{"formula": "O vacancy near the amorphous HfO2/amorphous In2O3 interface", "case": "2.4 Å into the amorphous In2O3 from interface 1, at a site bonded to 4 In", "xc": "HSE06", "remark": "one site in one model; shallow levels aren't counted; a lower structure may be missing", "stable charge state q for any EF in the a-In2O3 gap [e]": 2}